Crystal & Symmetry & Case & Method & Volume [Å³ per atom] \\
\hline
AlB3P3As & Pm & - & SG4 & 14.0 \\
copper aluminum ditelluride & R-3m, No. 166 & - & DFT (PBEsol) & 21.7 \\
Y$_3$MgO & Pm-3m, No. 221 & - & DFT (PBEsol) & 21.8 \\
GaSc$_2$P & Cmcm, No. 63 & +1% biaxial strain parallel to (001) & HSE06 hybrid DFT & 19.7 \\
Ti3C2N & P-3m1 & +2.4% uniaxial strain along [1-100] & SevenNet-l3i5 (machine-learned potential) & 10.2 \\
Rb2KTeH & P4/mmm & - & WC & 32.6 \\
Zn3SSe2 & Immm & - & PET-OMat-S (machine-learned potential) & 18.5 \\
Mg3Zr & Cmmm & - & DFT (PBEsol) & 21.9 \\
LaPd2Cd & R-3m & - & r2SCAN meta-GGA & 22.1 \\
Al$_3$In$_2$N$_2$Sb$_3$ & R3m, No. 160 & - & r2SCAN meta-GGA & 23.2 \\
HgZnTe$_2$ & P3m1, No. 156 & -3% biaxial strain parallel to (11-20) & SevenNet-l3i5 (machine-learned potential) & 32.3 \\
CuPdLa$_2$Ge$_2$ & P-6m2, No. 187 & external pressure of 6 GPa & DFT-LDA & 20.1 \\
Li$_5$PSe & P4/mmm, No. 123 & - & MACE-MPA-0 (machine-learned potential) & 15.4 \\
Pb$_2$SSe & C2/m, No. 12 & - & r2SCAN meta-GGA & 28.0 \\
V5Mo & P-3m1 & +2.4% biaxial strain in the (0001) plane & r2SCAN meta-GGA & 13.7 \\
Ti$_3$WZr$_2$ & R-3m, No. 166 & - & r2SCAN+rVV10+SOC & 18.8 \\
SnGeSTe & Cm, No. 8 & - & DFT (PBEsol) & 25.0 \\
SbAsP$_6$ & R3, No. 146 & - & HSEsol & 20.7 \\
NbTi$_2$C & C2/m, No. 12 & - & DFT (PBEsol) & 13.9 \\
Pd$_2$HfSi & P6$_3$/mmc, No. 194 & - & r2SCAN meta-GGA & 16.2 \\
SnZrBa$_2$O$_6$ & Fm-3m, No. 225 & - & PET-MAD-S 1.6 (machine-learned potential) & 14.5 \\
LaSr & P4/nmm, No. 129 & - & MACE-MPA-0 (machine-learned potential) & 44.4 \\
GaCd$_2$CuTe$_4$ & I-42m, No. 121 & - & B3LYP & 33.1 \\
Zn$_3$Hg$_2$MgTe$_6$ & P3m1, No. 156 & - & r2SCANh & 31.5 \\